* Hg4SeTe4Zn in #1: GGA-PBEsol mean atomic volume 32.0 Å^3/atom
* Se8Ti3Zr in #164: PET-MAD-S 1.6 (machine-learned potential) (remark: doubtful: it includes the strain energy of another functional's geometry) formation enthalpy -1.35 eV atom⁻¹
* MoRuGe in P-6m2: r²SCAN mean atomic volume 14.5 Å^3/atom
* (11-20)-oriented AgCu surface in #166, 8.3 Å thick: PET-MAD-S 1.6 (machine-learned potential) specific surface energy 1.24 J/m²
* LaLuO8Ta2 in #3: PBE0 calculated width of the largest electronic gap close to EF 6.341 eV, calculated E_gap (HOMO-LUMO) 6.341 eV
* FrKI2 in R-3m, (11-20) surface, 13.0 Å film: GGA-PBEsol specific surface energy 0.16 J/m²
* (110)-oriented Fe3Mn3Ni4 surface in #123, 5.2 Å thick: MEAM (force field) specific surface energy 1.94 J/m²
* antiferrodistortive O3SrTi, substitutional Cu on the Ti site (Cu_Ti), 1 in every 8 substituted: WC (remark: doubtful: it includes the strain energy of another functional's geometry) energy of substitution 9.73 eV